Computed values

With transition-state theory on ωB97M-V//r2SCAN+rVV10, we obtain for the reaction O-H* + ZrCp(NMe2)3 → O-Zr(C5H5)(NMe2)2* + HNMe2 (with further changes of bonds; ZrCp(NMe2)3 = (cyclopentadienyl)tris(dimethylamido)zirconium) on amorphous SiO2 with 4.1 OH/nm² (1.45 nm² supercell, gas pressure 10 Pa) (remark: r2SCAN+rVV10 missed its lab check on sticking probabilities; an upper limit; no saddle was found; one patch of a glass that a learned potential made; other bonds change too; the slab has a lower form) a log10 of the net rate per site in s⁻¹ at 150 °C, ignoring competing reactions of 4.2, a log10 of the net rate per site in s⁻¹ at 250 °C, ignoring competing reactions of 4.1, a log10 of the net rate per site in s⁻¹ at 350 °C, ignoring competing reactions of 4.1 and a log10 of the net rate per site in s⁻¹ at 450 °C, ignoring competing reactions of 4.1.